{"compound": "TaMo2W3Al2", "space_group": "C2", "method": "EAM (force field)", "volume [Å³ per atom]": 16.9}
{"compound": "Ti3W", "space_group": "Immm", "method": "r²SCAN", "density of states within about 0.2 eV of the Fermi level [states/eV per atom]": 1.246, "mean Fermi velocity [10⁵ m/s]": 2.760, "shear modulus (Hill average) [GPa]": 51.52, "Young's modulus (Hill average) [GPa]": 137.7, "Poisson's ratio (Hill average)": 0.336, "longitudinal speed of sound in a polycrystal [km/s]": 5.067}
{"compound": "LaPdSn2", "space_group": "Pnma", "method": "r²SCAN", "formation energy [eV per atom]": -0.78}
{"compound": "C12H4P2Se2", "space_group": "P-1", "system": "at 6 GPa", "method": "HSE06+D3", "volume [Å³ per atom]": 11.3}
{"compound": "MnTe2", "space_group": "Pnnm", "method": "GGA-PBEsol", "net magnetic moment [μB per atom]": 0.00}
{"compound": "Ac2S2Te", "space_group": "P-3m1", "method": "SOGGA", "formation energy [eV per atom]": -2.00}
{"compound": "CoGe2", "space_group": "C2/m", "system": "+2% biaxial strain parallel to (001)", "method": "GGA-PBEsol", "density of states within about 0.2 eV of the Fermi level [states/eV per atom]": 0.522, "energy relative to the unstrained cell [meV/atom]": 7.986, "mean in-plane stress, positive in tension [GPa]": 4.274}
{"compound": "Al3Mo2W3", "space_group": "Cmm2", "method": "r²SCAN", "density of states within about 0.2 eV of the Fermi level [states/eV per atom]": 0.424}
{"compound": "Co5Ti", "space_group": "F-43m", "method": "LDA", "density of states within about 0.2 eV of the Fermi level [states/eV per atom]": 1.390, "spin polarisation near the Fermi level [%]": -60.90, "largest spin moment on one atom [μB]": 1.625, "magnetocrystalline anisotropy (positive for an easy axis) [meV/atom]": 0.000, "magnetocrystalline anisotropy per volume (positive for an easy axis) [MJ/m³]": 0.000, "orbital moment of the most magnetic element [μB]": 0.060}
{"compound": "Co4InNiSe8", "space_group": "F-43m", "method": "vdW-DF2", "formation energy [eV per atom]": -0.28}
{"compound": "CuZr", "space_group": "Pm-3m", "system": "+4.5% uniaxial strain along [111], other dimensions held", "method": "MACE-MPA-0 (machine-learned potential)", "lowest optical phonon at the zone centre (negative if imaginary) [cm⁻¹]": 95.27}
{"compound": "Cu3Ni5", "space_group": "Cmmm", "method": "HSE12s", "density of states within about 0.2 eV of the Fermi level [states/eV per atom]": 0.266, "spin polarisation near the Fermi level [%]": -8.84, "largest spin moment on one atom [μB]": 1.050}
{"compound": "Al2C2Cr3Hf", "space_group": "P3m1", "method": "r²SCAN", "density [g/cm³]": 7.010, "mean distance to the nearest neighbour [Å]": 2.173, "lattice constant a [Å]": 2.940, "lattice constant c [Å]": 13.05, "mean distance from the Hf site to its 3 nearest neighbours [Å]": 2.221}
{"compound": "ZnAl2O4 spinel", "space_group": "Fd-3m", "system": "+3.6% biaxial strain in the (111) plane", "method": "GW (G0W0 from r2SCAN)", "calculated smallest direct gap [eV]": 5.999}
{"compound": "Ag3Au3In5Sn", "space_group": "P3m1", "method": "HSE", "calculated band gap [eV]": 0.00}
{"compound": "AlAu2GaS4", "space_group": "I222", "method": "PET-MAD-S 1.6+D3(BJ) (machine-learned potential)", "volume [Å³ per atom]": 21.4}
{"compound": "Nb4P5", "space_group": "I4/m", "system": "+1% (001) biaxial strain, out-of-plane dimension fixed", "method": "PET-OMat-S (machine-learned potential)", "energy relative to the unstrained cell [meV/atom]": 2.775, "mean in-plane stress, positive in tension [GPa]": 2.493}
{"compound": "Hg3S6Te2Zn5", "space_group": "P3m1", "method": "PET-OMAD-S (machine-learned potential)", "elastic constant C44 [GPa]": 16.34, "Poisson's ratio (Hill average)": 0.350, "longitudinal speed of sound in a polycrystal [km/s]": 3.768, "transverse speed of sound in a polycrystal [km/s]": 1.808, "elastic Debye temperature [K]": 211.1}
{"compound": "Al5Mo", "space_group": "R32", "method": "HSEsol", "lowest optical phonon at the zone centre (negative if imaginary) [cm⁻¹]": 175.0}
{"compound": "In3Ga2AlP6", "space_group": "Pm", "system": "+6.75% shear strain between [010] and [100]", "method": "GW (G0W0 from PBEsol)", "calculated smallest direct gap [eV]": 1.486}
{"compound": "LiHg2InSe2S2", "space_group": "P-4", "system": "-1% biaxial strain in the (001) plane", "method": "GGA-PBEsol", "calculated band gap [eV]": 0.60}
{"compound": "Hg2MgTe5Zn2", "space_group": "Imm2", "method": "SevenNet-0+D3(BJ) (machine-learned potential)", "shear modulus (Hill average) [GPa]": 10.27, "Young's modulus (Hill average) [GPa]": 28.55, "Poisson's ratio (Hill average)": 0.390, "longitudinal speed of sound in a polycrystal [km/s]": 3.019, "transverse speed of sound in a polycrystal [km/s]": 1.283, "elastic Debye temperature [K]": 136.3}
{"compound": "B6Y", "space_group": "Pm-3m", "system": "uniaxially strained by +3% along [111]", "method": "LDA", "density of states within about 0.2 eV of the Fermi level [states/eV per atom]": 0.120}
{"compound": "HgMg2Sc", "space_group": "I4/mmm", "method": "PET-OMat-S (machine-learned potential)", "remark": "without LO-TO splitting", "highest zone-center phonon frequency [cm⁻¹]": 238}